Compound & Case & Theory & Remark & Energy of the transition state relative to the gas-phase reactant [eV] \\
\hline
decomposition of surface-bound HCHO to surface-bound HCO and H on Mo(110) with 6.2 coadsorbed I atoms per nm² & surface cell area 1.12 nm² & rev-vdW-DF2 & this method missed its lab check on clean surfaces' barriers; any barrier to entering the layer is left out & -1.05 \\
the reaction (CH3)3CNH2* → CH3C(CH2)(CH3)NH2* + H* on Ir(111) precovered with 1.9 (EtCp) per nm² & 1.61 nm² cell & rev-vdW-DF2 & this method missed its lab check on clean surfaces' barriers; any barrier to entering the layer is left out & -0.41 \\
elementary step CH$_{3}$CH$_{2}$OH* ⟶ CH$_{2}$CH$_{2}$OH* + H* on a Ru(0001) surface precovered with hexafluoroacetylacetonate at 1.3 nm⁻² & 1.59 nm² cell, hfac: hexafluoroacetylacetonate & rev-vdW-DF2 & this method missed its lab check on clean surfaces' barriers; any barrier to entering the layer is left out & -0.57 \\
reaction Rh(MeCp)(chd)* → Rh(chd)* + (MeCp)* on Rh(111) precovered with 7.6 O per nm² & 1.57 nm² cell, chd: 1,3-cyclohexadiene & r²SCAN+rVV10//rev-vdW-DF2 & the same calculation in rev-vdW-DF2 missed its lab check on clean surfaces' barriers; the layer has a lower arrangement that the search missed; the energy of spin polarization is rev-vdW-DF2's; the search may have missed a lower arrangement of the layer; any barrier to entering the layer is left out; the slab's lower magnetic state isn't used & -0.34 \\